DFT results

At the r2SCAN level, the (100) surface of CoNi2Al4 (C2/m) (8.8 Å film) shows a nearest-neighbor distance averaged over all atoms of 2.396 angstrom, an extent of the slab's atomic coordinates along the surface normal of 7.756 angstrom and a minimum interatomic distance of 2.367 angstrom.

According to r2SCAN, a (100)-oriented Y3GeC surface (Cmcm, #63) (3.7 Å thick layer) has a nearest-neighbor distance averaged over all atoms of 2.410 angstrom, an extent of the slab's atomic coordinates along the surface normal of 2.630 angstrom and a minimum interatomic distance of 2.203 angstrom.

At the r2SCAN level, a (110)-oriented MgTiZn2 surface (Fm-3m, #225) (8.9 Å thick layer) shows a nearest-neighbor distance averaged over all atoms of 2.675 angstrom, an extent of the slab's atomic coordinates along the surface normal of 7.185 angstrom and a minimum interatomic distance of 2.603 angstrom.

At the HSE06 level, a (11-20)-oriented SrLaAsS surface (R3m, #160) (8.6 Å thick layer) shows a nearest-neighbor distance averaged over all atoms of 2.861 angstrom, an extent of the slab's atomic coordinates along the surface normal of 6.705 angstrom and a minimum interatomic distance of 2.809 angstrom.